compound & space group & case & theory & remark & result & measured \\
\hline
RbBe$_{4}$As$_{3}$ & C2/m, no. 12 & - & HSE06 & - & calculated band gap 0.98 eV & - \\
Ag$_{7}$Al & I4/mmm, no. 139 & (100) facet, t$_{film}$ = 8.1 Å & r²SCAN+SOC & - & work function 4.36 eV & - \\
BaAgGaGe$_{2}$ & I-4m2, no. 119 & (100) facet, t$_{film}$ = 9.2 Å & LDA & - & work function 3.46 eV & - \\
FePd$_{6}$Zn$_{5}$ & C2/m, no. 12 & (100) facet, t$_{film}$ = 13.0 Å & optB88-vdW & doubtful: it includes the strain energy of another functional's geometry & surface energy 1.49 J/m² & - \\
SrPd$_{2}$GaSi & P4/nmm, no. 129 & - & PBEsol & - & lowest optical phonon at the zone centre (negative if imaginary) 70.57 cm⁻¹ & - \\
Ti$_{6}$MoCo$_{5}$ & Cmmm, no. 65 & (010) facet, t$_{film}$ = 6.3 Å & HSE06 & - & calculated band gap 0.00 eV & - \\
BaPbHgO2Br2 & Cm & - & DD-RSH-CAM & - & calculated widest gap near the Fermi level 4.754 eV; calculated gap between filled and empty levels 4.754 eV & - \\
TiAgCu4 & F-43m & - & HSE06 & - & density of states within about 0.4 eV of the Fermi level 0.424 states/eV per atom & - \\
In$_{4}$PAsSb$_{2}$ & P3m1, no. 156 & (11-20) facet, t$_{film}$ = 4.4 Å & HSE06 & - & calculated band gap 2.23 eV & - \\
AgCuAu$_{2}$Sn$_{2}$ & Cmme, no. 67 & (010) facet, t$_{film}$ = 13.3 Å & PET-OMAD-S (machine-learned potential) & - & surface energy 0.69 J/m² & - \\
Ta$_{2}$Co$_{12}$AlGa & I4/mmm, no. 139 & - & PBEsol & - & density of states within about 0.4 eV of the Fermi level 1.298 states/eV per atom; largest spin moment on one atom 1.378 μB; magnetocrystalline anisotropy (positive for an easy axis) 0.004 meV/atom; magnetocrystalline anisotropy per volume (positive for an easy axis) 0.052 MJ/m³; orbital moment of the most magnetic element 0.056 μB; energy of mixing from TaCo6Ga and TaCo6Al in the P4/mmm structure 0.410 meV/atom & - \\
alpha-AgGaO2 & R-3m & Cr substituting for Ga, 25% Cr & PBEsol & - & net spin moment of the cell 3 μB & - \\
CV$_{2}$ & P-3m1, no. 164 & Au$_\text{V}$ center, 1/18 substitution & r²SCAN+SOC & - & substitution energy 2.99 eV & - \\
Sc$_{4}$HfPd$_{5}$ & P4/mmm, no. 123 & (110) facet, t$_{film}$ = 9.2 Å & r2SCAN & - & work function 3.61 eV & - \\
K$_{2}$PbSeTe & P2$_{1}$/m, no. 11 & (010) facet, t$_{film}$ = 11.3 Å & r2SCAN & - & surface energy 0.23 J/m² & - \\
SrCuO2 & Cmcm & Co substituting for Cu, 1 in 8 & r2SCAN & - & lattice constant a 3.591 Å; lattice constant b 16.17 Å; lattice constant c 3.939 Å; mean distance from the doped site to its 4 nearest neighbours 1.869 Å; change in volume per atom 0.307 % & - \\
Ca$_{4}$Zr$_{3}$TaN$_{8}$ & R-3m, no. 166 & O$_\text{N}$ center (next to 3 Ca and 3 Zr), 1/16 substitution & r2SCAN & - & density of states within about 0.4 eV of the Fermi level 0.168 states/eV per atom & - \\
K2NiF4-type Ca2SiO4 & I4/mmm & (001) surface, 5.8 Å film & HSE06 & - & calculated smallest direct gap 4.297 eV & - \\
Ca$_{4}$PtAu & C2/c, no. 15 & - & PBEsol & - & calculated band gap 0.00 eV & - \\
Mn$_{3}$Si$_{4}$ & I4/mmm, no. 139 & Zn$_\text{Si}$ center (next to 8 Mn and 6 Si), 1/20 substitution & r2SCAN & doubtful: the cells may be in different spin or electronic states, so their differences needn't come from the stated change & density of states within about 0.4 eV of the Fermi level 0.301 states/eV per atom; spin polarisation near the Fermi level -37.23 %; net spin moment of the cell 6.162 μB; largest spin moment on one atom 1.930 μB & - \\
Hf$_{4}$SnC$_{2}$Bi & P-6m2, no. 187 & - & PBEsol & doubtful & density of states within about 0.4 eV of the Fermi level 0.384 states/eV per atom & - \\
uranium oxyselenide (UOSe) & P4/nmm, no. 129 & (100) facet, t$_{film}$ = 7.6 Å & PBEsol+SOC & doubtful & work function 4.09 eV & - \\
zircon-type yttrium orthovanadate & - & Ca$_\text{V}$ center, 1/6 substitution & BEEF-vdW & - & net spin moment of the cell 1 μB; largest spin moment on one atom 0.594 μB & - \\
WPt$_{5}$ & R32, no. 155 & neutral V$_\text{W}$ center, 24-atom supercell, W-rich conditions & HSE06 & doubtful: it includes the strain energy of another functional's geometry & defect formation energy 2.28 eV & - \\
CeFe₂P₂ (cerium iron phosphide) & I4/mmm, #139 & La(Ce), 1-in-5 replacement & SevenNet-l3i5 (machine-learned potential) & - & substitution energy 0.05 eV & - \\
La5As4S & I4/mmm & (110) surface, 12.1 Å film & r2SCAN & - & density of states within about 0.2 eV of the Fermi level 0.241 states/eV per atom & - \\
Ba4C2N4Br2ICl & P1 & - & HSE06 & - & mean electron mass 0.45 electron masses & - \\
In3Ga2P5 & I-4m2 & (100) surface, 4.0 Å film & PBEsol & - & ionization potential 5.30 eV & - \\
Mg$_{2}$Sc$_{3}$Pd$_{4}$ & - & film with its surfaces parallel to the (0001) planes, thickness: approx. 9 Å, indexing: ordered cell, substitution: Y for outermost Sc & HSEsol & - & density of states within about 0.2 eV of the Fermi level 0.566 states/eV per atom & - \\
HfTiS$_{2}$Se$_{2}$ & P2/m, no. 10 & - & HSE06+D3(BJ) & - & shear modulus (Hill average) 35.50 GPa; Young's modulus (Hill average) 84.87 GPa; Poisson's ratio (Hill average) 0.195 & - \\
ramsdellite titanium dioxide & Pnma, no. 62 & (100) facet, t$_{film}$ = 9.4 Å & HSE06 & - & calculated band gap 4.44 eV & bulk TiO2 (phase not stated): band gap = 3.1 eV (approximate) \\
Ta$_{5}$Rh & P4/mmm, no. 123 & (110) facet, t$_{film}$ = 6.9 Å & r2SCAN & - & work function 4.58 eV & - \\